Formula  Space group  Theory  Result
NbNi4Rh  F-43m  r²SCAN  plasma energy ħω_p 2.88 eV; Fermi velocity v_F (rms) 2.60 ×10⁵ m/s; λ × ρ_0 17.1 ×10⁻¹⁶ Ω m²; spin polarization of the current 15 %
La12In3Bi  P4/mmm  r²SCAN  plasma energy ħω_p 2.90 eV; Fermi velocity v_F (rms) 2.97 ×10⁵ m/s; λ × ρ_0 19.1 ×10⁻¹⁶ Ω m²; lowest free-carrier plasma energy 2.66 eV; maximum plasma energy ħω_p 3.01 eV; resistivity scaling figure of merit ρλ for the best axis 17.6 ×10⁻¹⁶ Ω m²
VNiAl  Cmcm  r²SCAN  plasma energy ħω_p 3.49 eV; Fermi velocity v_F (rms) 2.51 ×10⁵ m/s; λ × ρ_0 11.3 ×10⁻¹⁶ Ω m²; lowest free-carrier plasma energy 2.99 eV; maximum plasma energy ħω_p 4.01 eV; resistivity scaling figure of merit ρλ for the best axis 8.43 ×10⁻¹⁶ Ω m²
Mg3Pt12Al  P4/mmm  r²SCAN  plasma energy ħω_p 5.20 eV; Fermi velocity v_F (rms) 4.36 ×10⁵ m/s; λ × ρ_0 8.74 ×10⁻¹⁶ Ω m²; lowest free-carrier plasma energy 4.45 eV; maximum plasma energy ħω_p 5.54 eV; resistivity scaling figure of merit ρλ for the best axis 7.75 ×10⁻¹⁶ Ω m²
A15 Mo3Si  -  r²SCAN  plasma energy ħω_p 5.77 eV; Fermi velocity v_F (rms) 6.45 ×10⁵ m/s; λ × ρ_0 9.70 ×10⁻¹⁶ Ω m²
Pt2Cu3  R-3m  r²SCAN  plasma energy ħω_p 7.07 eV; Fermi velocity v_F (rms) 8.36 ×10⁵ m/s; λ × ρ_0 8.43 ×10⁻¹⁶ Ω m²; lowest free-carrier plasma energy 5.35 eV; maximum plasma energy ħω_p 7.79 eV; resistivity scaling figure of merit ρλ for the best axis 6.98 ×10⁻¹⁶ Ω m²
Zr4GaC3  P6_3/mmc  r²SCAN  plasma energy ħω_p 3.12 eV; Fermi velocity v_F (rms) 5.67 ×10⁵ m/s; λ × ρ_0 29.1 ×10⁻¹⁶ Ω m²; lowest free-carrier plasma energy 1.17 eV; maximum plasma energy ħω_p 3.73 eV; resistivity scaling figure of merit ρλ for the best axis 20.5 ×10⁻¹⁶ Ω m²
Fe5C2  C2/c  r²SCAN  plasma energy ħω_p 2.93 eV; Fermi velocity v_F (rms) 2.64 ×10⁵ m/s; λ × ρ_0 17.1 ×10⁻¹⁶ Ω m²; lowest free-carrier plasma energy 2.75 eV; maximum plasma energy ħω_p 3.11 eV; resistivity scaling figure of merit ρλ for the best axis 15.5 ×10⁻¹⁶ Ω m²
HfAuZn2  F-43m  r²SCAN  plasma energy ħω_p 5.64 eV; Fermi velocity v_F (rms) 8.41 ×10⁵ m/s; λ × ρ_0 13.1 ×10⁻¹⁶ Ω m²
ZrVB4  Pbam  r²SCAN  plasma energy ħω_p 2.98 eV; Fermi velocity v_F (rms) 3.92 ×10⁵ m/s; λ × ρ_0 23.5 ×10⁻¹⁶ Ω m²; lowest free-carrier plasma energy 2.12 eV; maximum plasma energy ħω_p 3.79 eV; resistivity scaling figure of merit ρλ for the best axis 15.0 ×10⁻¹⁶ Ω m²
MoNi4Rh  C2/m  r²SCAN  plasma energy ħω_p 3.77 eV; Fermi velocity v_F (rms) 2.65 ×10⁵ m/s; λ × ρ_0 10.0 ×10⁻¹⁶ Ω m²; lowest free-carrier plasma energy 3.50 eV; maximum plasma energy ħω_p 4.20 eV; resistivity scaling figure of merit ρλ for the best axis 8.27 ×10⁻¹⁶ Ω m²
ordered LiMg1.5Cd0.5Au  P-4m2  r²SCAN  plasma energy ħω_p 6.99 eV; Fermi velocity v_F (rms) 10.6 ×10⁵ m/s; λ × ρ_0 11.1 ×10⁻¹⁶ Ω m²; lowest free-carrier plasma energy 6.60 eV; maximum plasma energy ħω_p 7.18 eV; resistivity scaling figure of merit ρλ for the best axis 10.4 ×10⁻¹⁶ Ω m²
Mg5Ag  Cm  r²SCAN  plasma energy ħω_p 6.67 eV; Fermi velocity v_F (rms) 11.1 ×10⁵ m/s; λ × ρ_0 12.7 ×10⁻¹⁶ Ω m²; lowest free-carrier plasma energy 6.29 eV; maximum plasma energy ħω_p 7.01 eV; resistivity scaling figure of merit ρλ for the best axis 12.0 ×10⁻¹⁶ Ω m²
LuCo3B2  P6/mmm  r²SCAN  plasma energy ħω_p 3.49 eV; Fermi velocity v_F (rms) 3.72 ×10⁵ m/s; λ × ρ_0 16.6 ×10⁻¹⁶ Ω m²; lowest free-carrier plasma energy 2.70 eV; maximum plasma energy ħω_p 4.69 eV; resistivity scaling figure of merit ρλ for the best axis 9.89 ×10⁻¹⁶ Ω m²
LuRh4B4  I4_1/acd  r²SCAN  plasma energy ħω_p 2.31 eV; Fermi velocity v_F (rms) 2.15 ×10⁵ m/s; λ × ρ_0 21.7 ×10⁻¹⁶ Ω m²; lowest free-carrier plasma energy 2.23 eV; maximum plasma energy ħω_p 2.36 eV; resistivity scaling figure of merit ρλ for the best axis 21.5 ×10⁻¹⁶ Ω m²
Y3HfAl8  R3m  r²SCAN  plasma energy ħω_p 3.01 eV; Fermi velocity v_F (rms) 4.25 ×10⁵ m/s; λ × ρ_0 24.4 ×10⁻¹⁶ Ω m²; lowest free-carrier plasma energy 2.49 eV; maximum plasma energy ħω_p 3.24 eV; resistivity scaling figure of merit ρλ for the best axis 21.3 ×10⁻¹⁶ Ω m²